[DFT-PBE] CuAu-I-type GaSb0.5As0.5: ΔH_mix relative to GaAs (F-43m) and GaSb (F-43m) = 30.56 meV per atom